{"compound": "rutile tin(IV) oxide", "system": "F_{O}-Al_{Sn} pair, charge +1, spin 1/2, about Cs symmetry, nucleus: Sn with 6 O at 2.05 to 2.11 Å, 4.62 Å from the atom with the most spin, mean of 2 alike", "method": "r2SCAN on HSE06 geometries", "remark": "the isotropic part lacks core polarization", "Fermi contact term of the ¹¹⁹Sn hyperfine interaction [MHz]": 49.3, "A_dip(¹¹⁹Sn) (A∥ = A_iso + 2A_dip) [MHz]": -1.14}
{"compound": "monoclinic hafnium dioxide", "space_group": "P21/c", "system": "Sn_{Hf}-C_{O} pair, charge +1, spin 1/2, on the O site with 3 Hf at a mean 2.08 Å, about C1 symmetry, nucleus: Sn with 5 O at 2.06 to 2.19 Å and 1 C at 2.14 Å, part of the defect, 2.14 Å from the atom with the most spin", "method": "HSE", "remark": "this charge is never the stable one; the isotropic part lacks core polarization", "Fermi contact term of the ¹¹⁹Sn hyperfine interaction [MHz]": 739, "A_dip(¹¹⁹Sn) (A∥ = A_iso + 2A_dip) [MHz]": 9.57}